Computed values

Calculations on tetragonal Nb4N5 (I4/m, #87) with MS-PBEl yield a density of states within about 0.2 eV of the Fermi level of 0.203 states/eV per atom.